{"formula": "LaNiRuGe2", "sg": "I-4m2", "case": "(100) surface, 12.2 Å film", "xc": "SOGGA", "vacuum work function [eV]": 3.71}
{"formula": "tetragonal Au2Ag2SnBi", "sg": "I4mm, No. 107", "case": "(100) facet, thickness t = 4.1 Å", "xc": "r²SCAN+SOC", "vacuum work function [eV]": 3.80}